Calculated properties

compound & space group & system & functional & remark & result \\
\hline
hydroxylated α-Al2O3(0001), with 15.3 bridging OH per nm² & - & band of the bend of OH bonded to two Al (the highest in wavenumber of 3 such; one mode per cell) at the reacting site after the step O-H* + SiMe3(NMe2) → O-SiMe3* + HNMe2, 1.4 nm² cell & r2SCAN+rVV10 & such values missed their lab check in r2SCAN+rVV10; the product may have lower forms & harmonic frequency 1071 1/cm; harmonic wavenumber after deuteration (H → D) 788 1/cm \\
β-Si$_{3}$N$_{4}$(0001) with surface densities of 6.0 nm⁻² for NH$_{2}$ and 6.0 nm⁻² for NH & - & band of the symmetric N-H stretch of NH2 bonded to Hf and Si (one mode per cell) at the reacting site after the step N-H* + Hf(NMe2)4 → N-Hf(NMe2)3* + HNMe2, 1.5 nm² per periodic cell & rev-vdW-DF2 & such values missed their lab check in r2SCAN+rVV10; the product may have lower forms & harmonic frequency 3338 1/cm \\
2×1-reconstructed (100) face of silicon with one hydrogen atom chemisorbed on every dimer atom & - & band of the bend of SiH bonded to three Si (8 modes per cell) at the reacting site before the step Si-H* + RuCp2 → Si-Ru(C5H5)* + CpH, 1.2 nm² per periodic cell & r2SCAN+rVV10 & - & ω$_{harm}$ (intensity-weighted mean) 617 1/cm; harmonic wavenumber after deuteration (H → D) 456 1/cm \\
amorphous SiO$_{2}$ with 4.1 OH/nm² & - & band of the antisymmetric deformation of CH3 bonded to N (the higher in wavenumber of 2 such; 2 modes per cell) at the reacting site after the step O-H* + O-Hf(NEtMe)3* → (O)2Hf(NEtMe)2* + HNEtMe (earlier: Hf(NEtMe)4 binds at O-H and loses NEtMe as HNEtMe), 1.5 nm² per periodic cell & DFT-PBEsol & such values missed their lab check in r2SCAN+rVV10; one small patch, and a learned potential made the glass; the product may have lower forms & ω$_{harm}$ (intensity-weighted mean) 1439 1/cm \\
monoclinic HfO2 & P21/c & Si on Hf's site next to interstitial N, charge +2, C1 symmetry, local vibrational mode: the 3rd highest of 4, mainly a stretch of O-Si & RPBE at r2SCAN's lattice & its lab check passed, but had no case like this & harmonic vibrational frequency 940 1/cm \\
Ge(100)-(2×1) surface made up of H–Ge–Ge–OH dimers with all OH groups on one side of the row & - & band of the torsion of CH3 bonded to N (mixed with the skeletal bend at Hf bonded to three N and O; 2 modes per cell) at the reacting site after the step O-H* + Hf(NMe2)4 → O-Hf(NMe2)3* + HNMe2, 1.3 nm² per periodic cell & DFT-PBEsol & the product may have lower forms & ω$_{harm}$ (intensity-weighted mean) 273 1/cm \\
InGaZnO4 & P2/m & Si on Ga's site next to a vacancy of O, Ga and Zn ordered in rows, charge +1, C1 but nearly Cs symmetry, local vibrational mode: the highest of 4, mainly a stretch of O-Si & DFT (r2SCAN) & its lab check passed, but had no case like this & harmonic vibrational frequency 913 1/cm; ω$_{harm}$ (defect ²⁸Si → ³⁰Si) 900 1/cm; ¹⁸O-labelled mode wavenumber in the harmonic approximation (label replacing one ¹⁶O at 1.63 Å from the Si of the defect) 891 1/cm \\
gaseous BCl2I⁺ & - & doublet, cation of: dichloroiodoborane & ωB97X-D3(BJ) & - & ω$_{harm}$ (mode 1 of 6, numbered by increasing wavenumber) 76 1/cm; ω$_{harm}$ (mode 2 of 6, numbered by increasing wavenumber) 176 1/cm; ω$_{harm}$ (mode 3 of 6, numbered by increasing wavenumber) 364 1/cm; ω$_{harm}$ (mode 4 of 6, numbered by increasing wavenumber) 383 1/cm; ω$_{harm}$ (mode 5 of 6, numbered by increasing wavenumber) 755 1/cm; ω$_{harm}$ (mode 6 of 6, numbered by increasing wavenumber) 1119 1/cm \\
4H-SiC & P6$_{3}$mc & $\mathrm{Ti_{Si}}$–$\mathrm{C_{Si}}$, 4H polytype, charge 0, C1 symmetry, local vibrational mode: the 3rd highest of 5 found about its light atoms, in a phonon gap & HSE06 at r2SCAN's lattice & its lab check passed, but had no case like this; the defect has a further local mode, which wasn't calculated & harmonic vibrational frequency 721 1/cm \\
diamond(111) with one C–H bond at each surface C atom & - & gain peak (mostly the antisymmetric deformation of CH3 bonded to Si) in the infrared difference spectrum (after less before, reacting groups only, field normal to the surface, 20 cm-1 line width) of the step C-H* + SiMe3(NMe2) → C-SiMe3* + HNMe2, 0.9 nm² per periodic cell & r2SCAN+rVV10 & the product may have lower forms & harmonic frequency 1470 1/cm \\
uncovered (110) face of molybdenum & - & band of the rock of CH3 bonded to C (mixed with the twist of CH2 bonded to C and S; the higher in wavenumber of 2 such; one mode per cell) at the reacting site after the step EtSH → SEt* + H* (EtSH dissociates at a bond to H), 1.1 nm² per periodic cell & r2SCAN+rVV10 & such values missed their lab check in r2SCAN+rVV10; the product may have lower forms & harmonic frequency 1249 1/cm; harmonic wavenumber after deuteration (H → D) 976 1/cm \\
gaseous HfH3 & - & name: hafnium trihydride & ωB97X-D3(BJ) & - & ω$_{harm}$ (mode 1 of 6, numbered by increasing wavenumber) 156 1/cm; ω$_{harm}$ (mode 2 of 6, numbered by increasing wavenumber) 640 1/cm; ω$_{harm}$ (mode 3 of 6, numbered by increasing wavenumber) 640 1/cm; ω$_{harm}$ (mode 4 of 6, numbered by increasing wavenumber) 1613 1/cm; ω$_{harm}$ (mode 5 of 6, numbered by increasing wavenumber) 1613 1/cm; ω$_{harm}$ (mode 6 of 6, numbered by increasing wavenumber) 1679 1/cm \\
uncovered (0001) face of ruthenium & - & band of the in-plane vibration of H bonded to three Ru (the higher in wavenumber of 2 such; one mode per cell) at the reacting site before the step NMe2* + H* → HNMe2 (earlier: HNMe2 dissociates at a bond to H), 1.0 nm² per periodic cell & r2SCAN+rVV10 & such values missed their lab check in r2SCAN+rVV10 & harmonic frequency 874 1/cm; harmonic wavenumber after deuteration (H → D) 618 1/cm \\
monoclinic ZrO2 & P21/c & C on O's site next to C on O's site, charge 0, at a 4-fold site of O and a 3-fold site of O, C1 symmetry, local vibrational mode: the only one, mainly a stretch of C-C & RPBE at r2SCAN's lattice & its lab check passed, but had no case like this & harmonic vibrational frequency 1340 1/cm \\
gaseous SiH(OH)⁺ & - & doublet, cation of: hydrido(hydroxo)silicon & ωB97X-D3(BJ) & - & ω$_{harm}$ (mode 1 of 6, numbered by increasing wavenumber) 532 1/cm; ω$_{harm}$ (mode 2 of 6, numbered by increasing wavenumber) 581 1/cm; ω$_{harm}$ (mode 3 of 6, numbered by increasing wavenumber) 717 1/cm; ω$_{harm}$ (mode 4 of 6, numbered by increasing wavenumber) 1081 1/cm; ω$_{harm}$ (mode 5 of 6, numbered by increasing wavenumber) 2094 1/cm; ω$_{harm}$ (mode 6 of 6, numbered by increasing wavenumber) 3825 1/cm \\
argutite (GeO$_{2}$) & - & $\mathrm{V_{Ge}}$–$\mathrm{Si_{Ge}}$, charge -4, C1 but nearly Cs symmetry, local vibrational mode: the only one, mostly of atoms other than the defect's Si & RPBE at r2SCAN's lattice & its lab check passed, but had no case like this & harmonic vibrational frequency 959 1/cm \\
gaseous Mo(CO) & - & name: carbonylmolybdenum & ωB97X-D3(BJ) & - & ω$_{harm}$ (mode 1 of 4, numbered by increasing wavenumber) 340 1/cm; ω$_{harm}$ (mode 2 of 4, numbered by increasing wavenumber) 359 1/cm; ω$_{harm}$ (mode 3 of 4, numbered by increasing wavenumber) 483 1/cm; ω$_{harm}$ (mode 4 of 4, numbered by increasing wavenumber) 1989 1/cm \\
AlN(10$\bar{1}$0) surface with each top-layer Al capped by one NH$_{2}$ and each top-layer N by one H & - & band of the torsion of CH3 bonded to N (mixed with the torsion of CH3 bonded to C; one mode per cell) at the reacting site after the step N-H* + Hf(NEtMe)4 → N-Hf(NEtMe)3* + HNEtMe, 0.9 nm² per periodic cell & rev-vdW-DF2 & the product may have lower forms; less sure, as it couples to atoms that were held & harmonic frequency 301 1/cm \\
monoclinic Ga$_{2}$O$_{3}$ & - & $\mathrm{H_{i}}$–$\mathrm{V_{Ga}}$, charge -2, at a 4-fold site of Ga, 4-fold site of Ga and a 4-fold site of Ga, C1 symmetry, local vibrational mode: the highest of 2, mainly a stretch of O-H & DFT (r2SCAN) & - & harmonic vibrational frequency 3619 1/cm; harmonic wavenumber with deuterium substituted for the hydrogen atom of the defect 2634 1/cm; ¹⁸O-labelled mode wavenumber in the harmonic approximation (label replacing one ¹⁶O at 0.97 Å from the H of the defect) 3607 1/cm \\
gaseous VH2⁺ & - & quintet, rearranged, cation of: vanadium dihydride & ωB97X-D3(BJ) & - & ω$_{harm}$ (mode 1 of 3, numbered by increasing wavenumber) 954 1/cm; ω$_{harm}$ (mode 2 of 3, numbered by increasing wavenumber) 1318 1/cm; ω$_{harm}$ (mode 3 of 3, numbered by increasing wavenumber) 4068 1/cm \\
zinc-blende ZnSe & F-43m & N on Se's site next to interstitial H, charge 0, C3v symmetry, local vibrational mode: the highest of 4, mainly a stretch of N-H & PBEsol at r2SCAN's lattice & - & ω$_{harm}$ (64-site cell, 1 k-point) 3267 1/cm \\
zircon-type HfSiO$_{4}$ & - & $\mathrm{H_{i}}$–$\mathrm{V_{Hf}}$, charge -1, C1 symmetry, local vibrational mode: the 3rd highest of 3 found about its light atoms, in a phonon gap & RPBE at r2SCAN's lattice & its lab check passed, but had no case like this; further local modes may be missing; may lie within the host's longitudinal optical band & harmonic vibrational frequency 699 1/cm \\
gaseous FeO(OH)⁻ & - & quintet, anion of: hydroxooxoiron & ωB97X-D3(BJ) & - & ω$_{harm}$ (mode 1 of 6, numbered by increasing wavenumber) 142 1/cm; ω$_{harm}$ (mode 2 of 6, numbered by increasing wavenumber) 150 1/cm; ω$_{harm}$ (mode 3 of 6, numbered by increasing wavenumber) 524 1/cm; ω$_{harm}$ (mode 4 of 6, numbered by increasing wavenumber) 552 1/cm; ω$_{harm}$ (mode 5 of 6, numbered by increasing wavenumber) 846 1/cm; ω$_{harm}$ (mode 6 of 6, numbered by increasing wavenumber) 3913 1/cm \\
hydroxylated (0001) surface of wurtzite ZnO with 5.6 bridging OH groups per nm² & - & band of the O-H stretch of OH bonded to three Zn (2 modes per cell) at the reacting site before the step O-H* + SiMe3(NMe2) → O-SiMe3* + HNMe2, 1.1 nm² per periodic cell & r2SCAN+rVV10 & such values missed their lab check in r2SCAN+rVV10; the slab has an unscreened polarization field & ω$_{harm}$ (intensity-weighted mean) 3799 1/cm; anharmonic vibrational frequency in the Morse approximation 3608 1/cm; harmonic wavenumber after deuteration (H → D) 2766 1/cm \\